Crystal & Space group & Case & Functional & Remark & Isotropic ¹³C hyperfine coupling constant [MHz] & Anisotropic ¹³C HFC A_aniso (A∥ = A_iso + 2A_aniso) [MHz] \\
\hline
3C-SiC & F-43m & interstitial N, 3C polytype, charge 0, spin 1/2, about C2v symmetry, nucleus: C with 4 Si at 1.85 to 1.89 Å, 2.79 Å from the atom with the most spin, mean of 4 alike & r²SCAN on HSE06 geometries & in a test radical the isotropic part was over 25% off the all-electron value & 17.6 & 2.78 \\